First-principles data

compound  space group  system  method  monolayer CBM S(p) fraction [%]  Sn s-orbital character of the CBM in the freestanding monolayer [%]  monolayer CBM Sn(p) fraction [%]
rhombohedral tin sesquisulfide  R-3  orbitals: S Sn  r2SCAN+rVV10  45  29  18